Relaxed structures from a DFT study of these cases:
- an O vacancy with added F near the interface of SiO2 on the polar faces of 4H-SiC
- an O vacancy near the interface of SiO2 on the polar faces of 4H-SiC

They can include metastable forms and reference structures, such as a clean host or a free molecule. Learned potentials proposed many of the starting structures, and made any amorphous part.

A periodic cell (C91FH8O62Si120, charge -1), relaxed in r2SCAN:
282
Lattice="11.0972 0 0 -0.4268 11.089 0 -0.8096 0.6209 25.9901" pbc="T T T"
C 4.053 4.626 0.503
C 4.921 1.629 0.642
C 3.168 7.62 0.626
C 7.956 1.032 0.727
C 0.964 5.295 0.72
C 6.149 6.853 0.693
C 8.263 9.02 0.686
C 10.843 0.101 0.761
C 1.878 2.374 0.753
C 10.005 3.046 0.783
C 7.027 3.881 0.769
C 9.174 6.058 0.819
C 0.175 8.28 0.795
C 5.298 9.809 0.777
C 2.311 10.551 0.751
Si 3.618 2.891 1.231
Si 2.748 5.846 1.164
Si 6.589 2.166 1.336
Si 5.731 5.121 1.286
Si 7.845 7.314 1.344
Si 4.873 8.078 1.327
Si 1.89 8.81 1.336
Si 7.027 10.313 1.264
Si 1.453 0.652 1.372
Si 0.599 3.572 1.377
Si 8.73 4.309 1.389
Si -0.232 6.577 1.43
Si 9.973 9.49 1.367
Si 4.027 11.035 1.354
Si 9.627 1.357 1.488
C 2.748 5.835 3.119
C 6.593 2.143 3.225
C 3.617 2.89 3.157
C 5.726 5.103 3.187
C 7.872 7.312 3.227
C 4.877 8.064 3.21
C 1.903 8.797 3.224
C 9.996 9.511 3.249
C 7.033 10.304 3.184
C 4.032 11.028 3.233
C 1.466 0.66 3.252
C 9.6 1.38 3.323
C 0.617 3.601 3.255
C 8.733 4.347 3.259
C -0.223 6.563 3.282
Si 5.308 3.378 3.836
Si 2.339 4.118 3.817
Si 7.436 5.586 3.848
Si 4.448 6.333 3.817
Si 1.496 7.064 3.846
Si 6.591 8.563 3.831
Si 6.169 0.421 3.853
Si 3.183 1.17 3.851
Si 0.209 1.887 3.914
Si 8.296 2.623 3.885
Si 10.444 4.835 3.886
Si 9.58 7.796 3.882
Si 3.605 9.299 3.858
Si 0.617 10.018 3.872
Si 8.725 10.742 3.891
C 6.173 0.41 5.745
C 5.316 3.373 5.735
C 2.346 4.118 5.727
C 7.445 5.587 5.738
C 4.457 6.335 5.72
C 1.497 7.066 5.74
C 6.594 8.558 5.729
C 3.187 1.165 5.752
C 0.204 1.889 5.787
C 8.299 2.623 5.763
C 10.446 4.841 5.763
C 9.588 7.799 5.762
C 3.611 9.297 5.751
C 0.625 10.022 5.765
C 8.728 10.747 5.771
Si 1.485 0.661 6.401
Si 9.582 1.388 6.384
Si 6.589 2.13 6.375
Si 3.617 2.885 6.384
Si 0.643 3.621 6.379
Si 8.731 4.352 6.369
Si 5.733 5.103 6.357
Si 2.767 5.837 6.379
Si -0.212 6.571 6.368
Si 7.869 7.319 6.358
Si 4.888 8.06 6.367
Si 1.912 8.791 6.386
Si 10.015 9.524 6.394
Si 7.019 10.271 6.392
Si 4.041 11.019 6.387
C 8.739 4.35 8.241
C 5.734 5.105 8.237
C -0.203 6.576 8.24
C 7.871 7.325 8.229
C 1.488 0.665 8.287
C 9.585 1.386 8.252
C 6.588 2.122 8.255
C 3.621 2.881 8.28
C 0.652 3.622 8.254
C 2.768 5.836 8.274
C 4.894 8.059 8.258
C 1.916 8.793 8.273
C 10.022 9.53 8.272
C 7.023 10.274 8.279
C 4.043 11.017 8.28
Si 7.001 3.853 8.839
Si 9.172 6.106 8.825
Si 7.882 0.913 8.917
Si 4.891 1.647 8.942
Si 1.918 2.396 8.927
Si 10.048 3.1 8.854
Si 4.042 4.604 8.919
Si 1.062 5.341 8.912
Si 6.173 6.826 8.886
Si 3.197 7.561 8.917
Si 0.208 8.296 8.901
Si 8.308 9.039 8.897
Si 5.317 9.78 8.921
Si 2.342 10.518 8.918
Si -0.655 11.261 8.909
C 10.063 3.088 10.712
C 6.996 3.845 10.686
C 9.177 6.109 10.668
C 7.888 0.919 10.822
C 1.919 2.406 10.829
C 4.05 4.606 10.822
C 1.065 5.337 10.817
C 6.178 6.825 10.775
C 3.205 7.564 10.818
C 0.209 8.29 10.787
C 8.315 9.036 10.78
C 5.322 9.781 10.819
C 2.342 10.522 10.802
C -0.656 11.27 10.795
C 4.89 1.648 10.866
Si 8.744 4.347 11.111
Si 1.485 0.671 11.415
Si 5.784 5.09 11.396
Si -0.244 6.555 11.401
Si 7.897 7.291 11.382
Si 1.911 8.797 11.426
Si 10.028 9.537 11.399
Si 7.041 10.267 11.434
Si 9.596 1.417 11.463
Si 6.615 2.162 11.463
Si 3.613 2.899 11.509
Si 0.616 3.617 11.465
Si 2.778 5.841 11.462
Si 4.916 8.057 11.464
Si 4.039 10.997 11.493
C 8.752 4.328 12.834
C 1.491 0.676 13.265
C 5.829 5.08 13.271
C -0.269 6.527 13.294
C 7.921 7.257 13.262
C 1.899 8.797 13.296
C 10.039 9.552 13.261
C 7.053 10.256 13.298
C 9.593 1.44 13.435
C 6.628 2.177 13.387
C 0.578 3.623 13.416
C 2.799 5.859 13.365
C 4.939 8.053 13.393
C 4.044 10.984 13.412
C 3.594 2.923 13.465
Si 7.65 5.434 13.802
Si 9.61 7.81 13.845
Si 8.361 2.868 13.896
Si 10.207 4.789 13.861
Si 4.574 6.305 13.933
Si 1.435 7.075 13.901
Si 0.636 10.044 13.894
Si 8.742 10.755 13.947
Si 6.221 0.406 13.982
Si 3.18 1.148 13.972
Si 0.234 1.868 13.998
Si 5.358 3.415 13.981
Si 6.689 8.513 13.952
Si 3.585 9.22 14.038
Si 2.259 4.2 14.059
C 8.729 4.403 15.159
H 1.264 7.153 15.344
O 9.547 7.931 15.461
O 0.693 10.223 15.537
O 2.953 1.054 15.595
O 5.483 3.671 15.603
O 4.822 6.197 15.559
O 7.022 8.49 15.57
O 3.373 8.936 15.645
O 8.766 10.478 15.569
O 5.885 11.428 15.559
O 0.417 1.661 15.654
O 2.001 4.509 15.672
Si 1.531 0.564 16.23
H 8.71 4.445 16.247
Si 8.487 8.981 16.167
Si 5.175 4.946 16.553
H 10.121 1.674 17.02
Si 2.371 5.207 17.106
O 2.418 6.819 17.086
Si 3.135 8.289 17.13
Si 5.609 11.429 17.222
O 7.069 1.702 17.523
O 3.856 4.721 17.454
F 4.418 2.324 17.663
O 6.251 5.272 17.709
O 8.914 8.805 17.694
O 6.611 10.099 17.691
O 1.633 0.452 17.831
O 4.586 8.176 17.822
O 9.751 1.45 17.881
O 2.093 9.131 18.036
O 1.468 4.624 18.321
Si 8.352 2.064 18.399
O 8.562 3.69 18.607
Si 5.768 9.023 18.558
O 9.006 6.363 18.723
Si 8.481 7.886 18.939
Si 1.539 10.361 18.922
O 6.866 7.915 19.052
Si 4.394 2.482 19.225
Si 5.795 5.23 19.311
O 2.82 2.604 19.542
Si 8.601 5.013 19.533
Si 1.757 3.786 19.69
O 5.202 3.775 19.683
H 4.831 6.255 19.689
O 0.155 10.062 19.708
O 8.104 1.402 19.86
O 5.127 9.662 19.904
O 5.044 1.268 20.04
O 2.641 10.677 20.08
O 0.382 3.106 20.185
O 7.153 5.312 20.186
O 9.159 8.528 20.255
Si 4.213 10.853 20.466
O 9.626 4.848 20.772
Si -0.968 9.692 20.807
O 2.33 4.751 20.887
Si 8.674 1.135 21.316
O 9.242 10.945 21.315
Si -0.608 3.623 21.357
O 9.534 2.421 21.807
O 1 6.745 21.795
O -0.233 9.078 22.123
O 4.554 10.813 22.066
Si 1.581 5.29 22.21
O 7.393 0.953 22.308
O 0.349 4.252 22.539
Si 0.156 7.685 22.795
Si 5.615 11.536 23.047
O 9.927 6.84 23.233
O 2.491 5.528 23.534
O 5.209 1.549 23.868
O 8.821 4.458 24.098
O 1.111 7.936 24.091
O 4.075 3.693 24.212
O 9.797 2.044 24.347
O 5.062 5.976 24.309
O 3.927 8.172 24.264
O 6.678 8.217 24.279
O 2.399 10.118 24.334
O 8.671 10.397 24.329
O 6.094 10.591 24.266
O -0.014 11.207 24.34
O 2.595 1.583 24.369
Si 9.574 5.878 24.471
Si 3.655 5.171 24.604
Si 4.053 2.199 24.748
Si 5.312 7.499 24.813
Si 2.437 8.562 24.769
Si 7.286 9.665 24.816
Si 1.489 11.309 24.897
Si 9.623 11.622 24.887
Si 8.799 3.12 25.044
O 7.454 2.123 25.318
O -0.107 5.655 25.282
O 8.53 6.748 25.364
H 0.988 3.007 25.648
H 6.253 4.493 25.664
H -0.651 8.853 25.691
H 4.46 10.443 25.674

A periodic cell (C91FH8O62Si120, net moment 1 μB), relaxed in r2SCAN:
282
Lattice="11.0972 0 0 -0.4268 11.089 0 -0.8096 0.6209 25.9901" pbc="T T T"
C 4.06 4.637 0.503
C 4.927 1.641 0.644
C 3.173 7.625 0.62
C 7.964 1.039 0.725
C 0.973 5.302 0.72
C 6.158 6.861 0.69
C 8.272 9.028 0.681
C 2.319 10.558 0.749
C 10.852 0.109 0.755
C 1.887 2.381 0.752
C 10.016 3.052 0.779
C 7.035 3.888 0.765
C 9.183 6.066 0.811
C 0.183 8.287 0.793
C 5.306 9.817 0.772
Si 3.624 2.9 1.232
Si 2.755 5.854 1.165
Si 6.598 2.174 1.334
Si 5.74 5.128 1.284
Si 7.853 7.322 1.339
Si 4.88 8.085 1.323
Si 1.896 8.816 1.334
Si 7.035 10.32 1.262
Si 1.461 0.659 1.37
Si 0.608 3.579 1.375
Si 8.739 4.316 1.383
Si -0.224 6.584 1.427
Si 9.982 9.497 1.363
Si 4.034 11.043 1.352
Si 9.636 1.363 1.486
C 2.755 5.84 3.119
C 6.6 2.147 3.223
C 3.624 2.896 3.158
C 5.734 5.108 3.185
C 7.88 7.317 3.223
C 4.883 8.069 3.207
C 1.91 8.801 3.222
C 10.003 9.516 3.246
C 7.039 10.308 3.182
C 4.04 11.033 3.231
C 1.474 0.665 3.25
C 9.608 1.384 3.321
C 0.625 3.606 3.254
C 8.74 4.352 3.254
C -0.216 6.568 3.28
Si 3.19 1.175 3.848
Si 5.316 3.383 3.833
Si 2.346 4.123 3.815
Si 7.443 5.591 3.845
Si 4.455 6.337 3.815
Si 1.502 7.068 3.843
Si 6.597 8.567 3.828
Si 6.176 0.425 3.851
Si 0.216 1.892 3.911
Si 8.304 2.628 3.881
Si 10.451 4.84 3.883
Si 9.587 7.8 3.878
Si 3.612 9.303 3.855
Si 0.624 10.022 3.869
Si 8.732 10.747 3.888
C 6.179 0.412 5.744
C 5.322 3.375 5.735
C 2.352 4.12 5.727
C 7.45 5.59 5.737
C 4.463 6.338 5.72
C 1.503 7.067 5.74
C 6.599 8.56 5.728
C 3.194 1.167 5.751
C 0.21 1.891 5.786
C 8.305 2.625 5.761
C 10.452 4.843 5.761
C 9.593 7.801 5.761
C 3.617 9.298 5.751
C 0.631 10.023 5.764
C 8.733 10.749 5.769
Si 1.492 0.662 6.395
Si 9.588 1.389 6.378
Si 6.595 2.132 6.371
Si 3.623 2.887 6.38
Si 0.649 3.623 6.374
Si 8.736 4.355 6.365
Si 5.739 5.105 6.355
Si 2.773 5.838 6.376
Si -0.207 6.572 6.364
Si 7.874 7.321 6.356
Si 4.894 8.061 6.365
Si 1.918 8.792 6.382
Si 10.02 9.525 6.39
Si 7.025 10.272 6.388
Si 4.047 11.02 6.383
C 8.742 4.351 8.243
C 5.739 5.105 8.24
C -0.2 6.574 8.24
C 7.874 7.325 8.231
C 1.493 0.663 8.285
C 9.59 1.385 8.25
C 6.593 2.121 8.255
C 3.627 2.879 8.28
C 0.657 3.621 8.252
C 2.773 5.835 8.275
C 4.9 8.057 8.261
C 1.922 8.791 8.272
C 10.026 9.528 8.273
C 7.027 10.273 8.28
C 4.048 11.014 8.281
Si 10.052 3.101 8.845
Si 7.005 3.852 8.836
Si 9.175 6.107 8.823
Si 7.887 0.912 8.909
Si 4.896 1.644 8.937
Si 1.923 2.394 8.92
Si 4.047 4.602 8.916
Si 1.067 5.34 8.906
Si 6.177 6.825 8.887
Si 3.203 7.559 8.915
Si 0.214 8.292 8.894
Si 8.311 9.037 8.895
Si 5.322 9.777 8.919
Si 2.346 10.516 8.913
Si -0.65 11.259 8.9
C 10.066 3.089 10.705
C 6.998 3.841 10.689
C 9.177 6.11 10.673
C 7.893 0.916 10.819
C 1.923 2.401 10.826
C 4.053 4.6 10.825
C 1.068 5.334 10.817
C 6.182 6.822 10.787
C 3.211 7.558 10.823
C 0.216 8.283 10.782
C 8.315 9.034 10.788
C 5.326 9.775 10.825
C 2.345 10.515 10.803
C -0.651 11.265 10.791
C 4.895 1.641 10.869
Si 8.747 4.346 11.104
Si 1.489 0.666 11.408
Si 9.604 1.419 11.441
Si 5.785 5.085 11.398
Si -0.241 6.551 11.396
Si 7.899 7.29 11.39
Si 1.916 8.79 11.421
Si 10.037 9.528 11.383
Si 7.042 10.269 11.43
Si 6.62 2.156 11.453
Si 3.616 2.892 11.504
Si 0.619 3.613 11.453
Si 2.78 5.834 11.459
Si 4.918 8.052 11.47
Si 4.039 10.988 11.487
C 8.754 4.33 12.829
C 10.048 9.536 13.245
C 1.496 0.666 13.264
C 5.83 5.071 13.282
C -0.268 6.521 13.298
C 7.92 7.26 13.291
C 1.901 8.785 13.298
C 7.055 10.265 13.312
C 9.605 1.443 13.413
C 6.634 2.167 13.389
C 0.581 3.615 13.405
C 2.799 5.847 13.368
C 4.939 8.045 13.419
C 4.043 10.968 13.418
C 3.598 2.909 13.466
Si 7.652 5.426 13.808
Si 8.372 2.866 13.88
Si 10.213 4.781 13.854
Si 4.569 6.288 13.942
Si 1.436 7.062 13.898
Si 9.617 7.802 13.852
Si 0.64 10.033 13.885
Si 8.773 10.76 13.889
Si 6.204 0.408 13.96
Si 3.182 1.136 13.972
Si 0.242 1.864 13.985
Si 5.36 3.402 13.98
Si 2.26 4.181 14.048
Si 6.687 8.521 13.962
Si 3.574 9.2 14.057
C 8.74 4.391 15.155
H 1.261 7.139 15.341
O 9.557 7.933 15.486
O 0.686 10.202 15.533
O 8.858 10.501 15.518
O 6.155 0.377 15.581
O 2.959 1.016 15.599
O 0.429 1.655 15.647
O 5.502 3.631 15.608
O 4.782 6.157 15.577
O 7.019 8.59 15.599
O 1.99 4.452 15.666
O 3.336 8.898 15.675
Si 8.526 9.019 16.135
Si 1.529 0.542 16.22
H 8.722 4.433 16.241
Si 5.162 4.902 16.549
Si 6.578 11.325 16.956
H 10.35 1.826 17.067
Si 2.36 5.108 17.111
O 2.35 6.723 17.102
Si 3.024 8.205 17.128
O 7.322 1.774 17.44
O 3.85 4.582 17.444
F 4.554 1.888 17.633
O 6.241 5.255 17.697
O 8.766 8.962 17.71
O 1.63 0.425 17.824
O 9.954 1.591 17.918
O 4.452 8.05 17.863
O 5.725 10.384 17.972
O 2.041 9.1 18.059
O 1.466 4.534 18.334
Si 8.556 2.201 18.415
O 8.663 3.819 18.551
O 8.923 6.515 18.743
Si 5.453 8.975 18.716
Si 1.44 10.328 18.933
Si 8.36 8.021 18.957
O 6.747 8.068 19.039
Si 4.466 2.288 19.152
Si 5.828 5.062 19.295
O 2.919 2.592 19.477
O 5.412 3.517 19.527
Si 8.647 5.117 19.526
O 0.021 10.04 19.644
Si 1.812 3.728 19.71
H 4.785 5.979 19.74
O 8.19 1.489 19.817
O 5.016 1.033 19.98
O 4.758 9.397 20.106
O 0.446 3.048 20.246
O 7.173 5.272 20.174
O 2.467 10.67 20.158
O 8.981 8.663 20.293
Si 4.034 10.746 20.609
O 9.736 4.92 20.696
Si 10.059 9.74 20.829
O 2.371 4.719 20.893
Si 8.666 1.216 21.322
Si -0.573 3.666 21.354
O 9.261 11.045 21.356
O 9.477 2.538 21.802
O 1.026 6.76 21.764
O -0.265 9.068 22.083
O 7.333 0.983 22.227
Si 1.616 5.312 22.2
O 4.463 10.836 22.167
O 0.371 4.291 22.538
Si 0.165 7.687 22.771
Si 5.602 11.571 23.064
O 9.944 6.831 23.212
O 2.514 5.571 23.521
O 5.24 1.606 23.885
O 8.839 4.465 24.095
O 1.116 7.957 24.06
O 4.044 3.708 24.202
O 9.801 2.045 24.326
O 5.077 5.982 24.309
O 3.932 8.174 24.258
O 6.678 8.237 24.271
O 2.408 10.123 24.331
O 8.686 10.401 24.319
O 6.125 10.623 24.252
O -0.002 11.214 24.331
O 2.613 1.58 24.359
Si 9.589 5.887 24.469
Si 3.662 5.191 24.606
Si 4.053 2.221 24.757
Si 5.32 7.508 24.811
Si 2.442 8.566 24.762
Si 7.299 9.677 24.814
Si 1.5 11.313 24.897
Si 9.635 11.627 24.883
Si 8.815 3.126 25.041
O 7.473 2.126 25.316
O -0.091 5.674 25.278
O 8.543 6.762 25.354
H 0.999 3.014 25.646
H 6.26 4.499 25.66
H -0.643 8.859 25.688
H 4.465 10.449 25.67

A periodic cell (C91FH8O62Si120, charge -1), relaxed in r2SCAN:
282
Lattice="11.0972 0 0 -0.4268 11.089 0 -0.8096 0.6209 25.9901" pbc="T T T"
C 4.057 4.641 0.496
C 4.93 1.64 0.649
C 3.166 7.631 0.619
C 7.958 1.049 0.736
C 0.97 5.306 0.724
C 6.154 6.87 0.696
C 8.271 9.037 0.695
C 10.848 0.12 0.759
C 1.883 2.389 0.756
C 10.01 3.058 0.783
C 7.03 3.897 0.774
C 9.185 6.075 0.801
C 0.181 8.298 0.797
C 5.3 9.824 0.778
C 2.315 10.568 0.753
Si 3.624 2.906 1.228
Si 2.752 5.86 1.164
Si 6.592 2.183 1.347
Si 5.733 5.138 1.287
Si 7.851 7.33 1.341
Si 4.873 8.093 1.325
Si 1.894 8.826 1.335
Si 7.03 10.329 1.266
Si 1.456 0.668 1.374
Si 0.602 3.586 1.381
Si 8.736 4.326 1.382
Si -0.227 6.593 1.427
Si 9.979 9.509 1.37
Si 4.03 11.05 1.359
Si 9.63 1.373 1.492
C 2.747 5.853 3.123
C 6.59 2.162 3.235
C 3.616 2.908 3.16
C 5.724 5.121 3.191
C 7.873 7.329 3.227
C 4.874 8.082 3.212
C 1.901 8.815 3.227
C 7.03 10.322 3.189
C 4.031 11.045 3.24
C 1.464 0.678 3.257
C 9.598 1.398 3.329
C 0.615 3.618 3.26
C 8.732 4.368 3.257
C -0.224 6.582 3.283
C 9.996 9.531 3.254
Si 5.305 3.397 3.842
Si 2.337 4.136 3.82
Si 4.444 6.351 3.822
Si 1.493 7.082 3.849
Si 6.588 8.581 3.834
Si 6.167 0.439 3.861
Si 3.18 1.189 3.856
Si 0.206 1.905 3.92
Si 8.294 2.644 3.889
Si 10.441 4.855 3.889
Si 7.434 5.605 3.852
Si 9.578 7.814 3.885
Si 3.602 9.317 3.864
Si 0.615 10.036 3.878
Si 8.722 10.761 3.897
C 5.308 3.394 5.744
C 2.338 4.138 5.734
C 7.437 5.609 5.744
C 4.449 6.356 5.728
C 1.488 7.086 5.746
C 6.585 8.578 5.735
C 6.164 0.43 5.754
C 3.179 1.186 5.76
C 0.195 1.91 5.795
C 8.292 2.645 5.77
C 10.437 4.863 5.769
C 9.579 7.82 5.769
C 3.602 9.317 5.759
C 0.616 10.042 5.774
C 8.718 10.768 5.779
Si 1.476 0.682 6.408
Si 9.573 1.409 6.392
Si 6.58 2.151 6.383
Si 3.607 2.906 6.391
Si 0.634 3.642 6.386
Si 8.722 4.375 6.377
Si 5.724 5.125 6.365
Si 2.757 5.858 6.386
Si -0.222 6.592 6.376
Si 7.859 7.341 6.368
Si 4.879 8.081 6.376
Si 1.902 8.812 6.394
Si 10.004 9.545 6.404
Si 7.009 10.291 6.401
Si 4.031 11.04 6.396
C 5.721 5.129 8.247
C 7.856 7.351 8.243
C 1.472 0.688 8.296
C 9.569 1.409 8.264
C 6.575 2.144 8.265
C 3.607 2.903 8.289
C 0.637 3.646 8.263
C 8.724 4.375 8.253
C 2.753 5.859 8.283
C -0.219 6.599 8.251
C 4.88 8.083 8.27
C 1.9 8.815 8.283
C 10.003 9.553 8.287
C 7.007 10.298 8.292
C 4.028 11.038 8.291
Si 9.155 6.132 8.839
Si 7.866 0.935 8.931
Si 1.903 2.42 8.935
Si 10.032 3.125 8.863
Si 6.986 3.875 8.85
Si 4.027 4.627 8.927
Si 1.046 5.365 8.922
Si 6.158 6.85 8.899
Si 3.182 7.584 8.927
Si 0.19 8.319 8.912
Si 8.287 9.066 8.919
Si 5.302 9.804 8.937
Si 2.325 10.541 8.927
Si -0.672 11.285 8.919
Si 4.876 1.669 8.953
C 10.043 3.116 10.722
C 6.976 3.866 10.699
C 9.153 6.14 10.685
C 7.868 0.943 10.84
C 1.9 2.431 10.837
C 4.03 4.631 10.83
C 1.044 5.364 10.83
C 6.158 6.851 10.792
C 3.185 7.589 10.829
C 0.183 8.316 10.798
C 8.283 9.07 10.814
C 5.3 9.807 10.84
C 2.318 10.545 10.812
C -0.678 11.296 10.807
C 4.872 1.67 10.879
Si 8.723 4.374 11.122
Si 1.463 0.697 11.424
Si 5.764 5.114 11.405
Si -0.266 6.582 11.416
Si 7.872 7.322 11.408
Si 1.886 8.82 11.434
Si 10.004 9.566 11.415
Si 9.576 1.446 11.474
Si 6.595 2.181 11.48
Si 3.594 2.923 11.515
Si 0.596 3.643 11.476
Si 2.758 5.866 11.474
Si 4.894 8.082 11.482
Si 7.005 10.306 11.478
Si 4.011 11.02 11.509
C 8.729 4.358 12.844
C 1.463 0.704 13.274
C 5.807 5.104 13.278
C -0.295 6.556 13.313
C 7.89 7.295 13.3
C 1.865 8.816 13.301
C 10.007 9.584 13.28
C 9.57 1.475 13.445
C 6.607 2.197 13.407
C 0.558 3.648 13.428
C 2.778 5.883 13.378
C 4.913 8.079 13.414
C 7 10.312 13.37
C 4 11.004 13.426
C 3.577 2.947 13.465
Si 7.627 5.461 13.817
Si 8.339 2.9 13.909
Si 10.184 4.815 13.873
Si 4.553 6.326 13.945
Si 1.412 7.096 13.92
Si 9.586 7.84 13.867
Si 0.613 10.071 13.901
Si 3.147 1.18 13.982
Si 0.21 1.893 14.014
Si 5.341 3.437 13.983
Si 6.653 8.554 13.993
Si 8.715 10.799 13.961
Si 6.137 0.461 14.062
Si 2.245 4.217 14.065
Si 3.543 9.232 14.055
C 8.708 4.431 15.168
H 1.245 7.16 15.367
O 9.528 7.97 15.492
O 0.69 10.242 15.54
O 2.909 1.133 15.606
O 5.504 3.66 15.605
O 4.826 6.2 15.565
O 6.986 8.582 15.621
O 3.302 8.893 15.641
O 8.745 10.536 15.586
O 5.965 0.509 15.652
O 0.386 1.668 15.669
O 2.012 4.493 15.679
Si 1.514 0.579 16.25
Si 8.481 9.033 16.167
H 8.686 4.467 16.254
Si 5.217 4.953 16.544
H 10.253 1.655 17.06
Si 2.425 5.148 17.121
O 2.461 6.759 17.105
Si 3.098 8.27 17.144
Si 5.883 0.704 17.315
O 7.245 1.758 17.349
O 3.913 4.606 17.422
F 3.956 10.921 17.434
O 6.313 5.308 17.665
O 8.79 8.935 17.721
O 4.568 8.187 17.793
O 1.18 11.509 17.842
O 9.862 1.43 17.912
O 6.229 10.418 17.96
O 2.037 9.065 18.076
Si 8.455 2.092 18.333
O 1.547 4.551 18.34
O 8.685 3.723 18.444
Si 5.624 9.079 18.642
O 8.987 6.435 18.651
Si 4.739 2.151 18.941
Si 8.41 7.933 18.93
Si 1.493 10.323 18.938
O 6.803 8.023 19.043
O 3.132 2.564 19.164
Si 5.944 5.023 19.27
O 5.558 3.475 19.421
Si 8.746 5.013 19.417
Si 2.009 3.617 19.611
O 0.075 10.023 19.66
O 8.113 1.466 19.796
H 4.908 5.926 19.762
O 4.875 9.491 20.014
O 7.307 5.215 20.137
O 5.034 1.119 20.188
O 0.661 2.889 20.17
O 2.52 10.65 20.168
O 9.099 8.501 20.27
O 9.894 4.763 20.526
Si 4.091 10.756 20.617
Si -1.001 9.654 20.797
O 2.507 4.595 20.856
Si -0.427 3.514 21.21
Si 8.677 1.142 21.253
O 9.204 10.914 21.288
O 9.618 2.399 21.695
O 1.085 6.664 21.724
Si 1.691 5.203 22.121
O -0.212 9.003 22.067
O 7.383 0.955 22.244
O 4.522 10.71 22.194
O 0.452 4.173 22.434
Si 0.226 7.607 22.721
Si 5.63 11.534 23.045
O 9.997 6.768 23.181
O 2.543 5.482 23.482
O 5.234 1.565 23.851
O 1.166 7.89 24.024
O 8.825 4.47 24.105
O 4.141 3.704 24.241
O 9.766 2.046 24.319
O 5.08 6 24.309
O 3.944 8.198 24.268
O 6.689 8.241 24.287
O 2.375 10.117 24.33
O 8.709 10.385 24.336
O 6.151 10.643 24.288
O -0.002 11.253 24.332
O 2.627 1.592 24.37
Si 9.604 5.878 24.46
Si 3.68 5.177 24.591
Si 4.086 2.204 24.751
Si 5.323 7.521 24.816
Si 2.441 8.561 24.752
Si 7.312 9.68 24.826
Si 1.499 11.328 24.897
Si 9.63 11.639 24.881
Si 8.795 3.131 25.043
O 7.446 2.147 25.33
O -0.085 5.656 25.286
O 8.576 6.782 25.345
H 0.991 3.023 25.651
H 6.249 4.503 25.67
H -0.649 8.871 25.691
H 4.461 10.458 25.675
